DFT results

At the r²SCAN level, the 13 O atoms (those within 4 Å of the defect) at interstitial H (charge -1; as H on metal; nearest metals Ga at 1.6 Å, In at 2.9 Å, Zn at 2.9 Å, In at 3.1 Å and Zn at 3.1 Å) in amorphous InGaZnO4 of low density (4.75 g/cm³) (remark: not checked against measurements; a learned potential made the glass; the structure isn't a minimum in HSE06; usually not the lowest form at this charge; includes a lasting rearrangement of the glass; without the cell's charged background, about 0.2 eV higher per unit of positive charge) shows a mean initial-state O 1s binding-energy shift (relative to the same atoms without the defect) of -0.12 eV.